First-principles data

The reaction As-Se + HF → As-F + H-Se of one molecule with one As-Se bond in amorphous As2Se3 network (product of attack on a representative 2.41 Å As–Se bond, attacked As initially coordinated by 3 Se, leaving Se by 2 As at 94° to that bond) was studied in r2SCAN+rVV10 (remark: a learned potential made the glass), where its d(As–Se) between the attacked and leaving atoms equals 4.35 Å, its distance of the molecule's fluorine atom from the attacked arsenic atom equals 1.81 Å, its d(F_molecule–H_transferred) equals 2.23 Å and its distance d(Se–H) between the leaving and transferred atoms equals 1.47 Å.